Computed values

According to RPBE//r²SCAN+rVV10, the reaction Al(C2H5)3* → Al vacancy + Al(C2H5)3(g) at a top Al atom (originally bonded to 5 F) on five-coordinate site of α-AlF3(01-12) (surface unit cell of 1.92 nm²) (remark: not checked against measurements; a state may be metastable) has a desorption energy of the etch product of 1.00 eV.

At the r²SCAN+rVV10 level, the reaction La(NMe2)2* + F* → La vacancy + LaF(NMe2)2(g) at a top La atom (originally bonded to 9 F) on (0001) surface of LaF3 (surface unit cell of 1.33 nm²) (remark: not checked against measurements; a state may be metastable) shows a desorption energy of the etch product of 5.78 eV.